{"formula": "wurtzite AlN", "sg": "#186", "case": "Pd-on-Al substitution, charge +1, spin 1, about C3v symmetry, nucleus: Al with 4 N at 1.87 to 1.93 Å, 3.19 Å from the atom with the most spin, mean of 3 alike", "xc": "PBEsol on HSE06 geometries", "quadrupole coupling eQVzz/h of ²⁷Al [MHz]": 3.95, "net spin on the atom (in its Voronoi cell) [electrons]": 0.004}